Q: What does HSE06 hybrid DFT give for V_O–V_O in baddeleyite-type HfO2 (charge +1, spin 1/2, on the O site with 4 Hf at a mean 2.20 Å and the O site with 3 Hf at a mean 2.08 Å, about C1 symmetry, nucleus: Hf with 6 O at 2.03 to 2.22 Å, with the most spin) (remark: hardly checked against measurements for such a metal; the orbital term is left out, and may be large; the isotropic part lacks core polarization)?
A: The isotropic hyperfine coupling constant of ¹⁷⁷Hf is 118 MHz and the b(¹⁷⁷Hf) in A∥ = a + 2b is 10.9 MHz.